First-principles data

## wurtzite gallium(III) nitride (P6₃mc), Niᵢ, total magnetic moment 2 μB for q = +2 and 1 μB for q = +1
HISS + one-dimensional multiphonon theory with HSE06 coupling results
remark: the carrier changes its orbital on the way; depends on where the coupling is taken; such values missed their lab check badly, and real capture can be far faster
direct nonradiative multiphonon hole capture cross section at T = 300 K, initial charge state +1: 3.7e-17 cm²

## monoclinic HfO2 (P21/c), interstitial Co, net spin 2 μB at charge +1 and 1 μB at charge 0, in a metastable form at charge +1
HSE06 + one-dimensional multiphonon theory results
remark: near or past the s-wave limit, so it only shows fast capture; such values missed their lab check badly, and real capture can be far faster
direct NMP electron capture cross section, 300 K, charge state +1: 1.2e-13 cm²
direct NMP electron capture cross section, 150 K, charge state +1: 2.9e-13 cm²
direct NMP electron capture cross section, 450 K, charge state +1: 7e-14 cm²
electron trapping coefficient at 300 K via direct multiphonon emission, trap charge state +1 prior to capture: 1.1e-06 cm³/s
thermal activation energy of σn near 300 K, electron capture at q = +1: -0.03 eV

## monoclinic InGaZnO₄ (indium gallium zinc oxide) (P2/m), Rh_Ga, ordered cation arrangement, net magnetization 1 μB (q = +1), 2 μB (q = 0)
DD-r²SCAN + one-dimensional multiphonon theory with HSE06 coupling results
remark: from an extrapolated curve; such values missed their lab check badly, and real capture can be far faster
direct nonradiative multiphonon hole capture cross section at T = 300 K, initial charge state 0: 3.2e-18 cm²

## beta-Si3N4 (P63/m), interstitial Au, net spin 0 μB at charge +1 and 1 μB at charge 0
DD-r²SCAN + one-dimensional multiphonon theory with HSE06 coupling results
remark: from an extrapolated curve; other routes probably dominate; such values missed their lab check badly, and real capture can be far faster
direct NMP electron capture cross section, 300 K, charge state +1: 4.3e-22 cm²

## sapphire (aluminium oxide), Ru_Al, μ_tot(q = -2) = 1 μB, μ_tot(q = -3) = 2 μB, q = -2 in a metastable atomic configuration
r²SCAN + one-dimensional multiphonon theory with HSE06 coupling results
remark: one charge is never the lowest (negative U); the carrier changes its orbital on the way; other routes probably dominate; such values missed their lab check badly, and real capture can be far faster
direct NMP electron capture cross section, 300 K, charge state -2: 1.9e-24 cm²

## elemental silicon-I, Mg_Si, total magnetic moment 2 μB for q = 0 and 1 μB for q = -1
DD-r²SCAN + one-dimensional multiphonon theory with HSE06 coupling results
remark: the spin is unsure; the carrier changes its orbital on the way; from an extrapolated curve; other routes probably dominate; such values missed their lab check badly, and real capture can be far faster
direct nonradiative multiphonon hole capture cross section at T = 300 K, initial charge state -1: 1.2e-17 cm²

## monoclinic gallia, Mg_Ga, at the Ga site with 6 O neighbors (average distance 2.00 Å), spin moment 2 μB in the +1 charge state and 1 μB in the 0 charge state, with the 0 charge state in a metastable structure
HSE06 + one-dimensional multiphonon theory results
remark: the carrier changes its orbital on the way; the host also self-traps holes; from an extrapolated curve; near or past the s-wave limit, so it only shows fast capture; such values missed their lab check badly, and real capture can be far faster
direct nonradiative multiphonon hole capture cross section at T = 300 K, initial charge state 0: 3.2e-16 cm²
direct nonradiative multiphonon hole capture cross section at T = 150 K, initial charge state 0: 1.4e-16 cm²
direct nonradiative multiphonon hole capture cross section at T = 450 K, initial charge state 0: 5.3e-16 cm²
direct multiphonon hole capture coefficient at 300 K for the defect in charge state 0: 1.9e-09 cm³/s
activation energy of the hole capture cross section near 300 K for charge state 0: 0.04 eV

## 4H-carborundum (P6₃mc), Cᵢ, total magnetic moment 0 μB for q = +2 and 1 μB for q = +1
HISS + one-dimensional multiphonon theory with HSE06 coupling results
remark: such values missed their lab check badly, and real capture can be far faster
direct nonradiative multiphonon hole capture cross section at T = 300 K, initial charge state +1: 3.1e-19 cm²

## monoclinic zirconium oxide (P2₁/c), Te_O, at the O site with 3 Zr neighbors (average distance 2.09 Å), spin moment 0 μB in the +2 charge state and 1 μB in the +1 charge state, with the +1 charge state in a metastable structure
r²SCAN + one-dimensional multiphonon theory with HSE06 coupling results
remark: it has rearranged away from the named sites; one charge is never the lowest (negative U); the host also self-traps holes; such values missed their lab check badly, and real capture can be far faster
direct nonradiative multiphonon hole capture cross section at T = 300 K, initial charge state +1: 3.5e-21 cm²

## α-quartz silicon dioxide, V_O, total magnetic moment 0 μB for q = 0 and 1 μB for q = -1
HSE06 + one-dimensional multiphonon theory results
remark: the same atoms are lower as another defect; from an extrapolated curve; such values missed their lab check badly, and real capture can be far faster
direct NMP electron capture cross section, 300 K, charge state 0: 7.4e-23 cm²
direct NMP electron capture cross section, 450 K, charge state 0: 6.8e-21 cm²
electron trapping coefficient at 300 K via direct multiphonon emission, trap charge state 0 prior to capture: 1.2e-15 cm³/s
thermal activation energy of σn near 300 K, electron capture at q = 0: 0.34 eV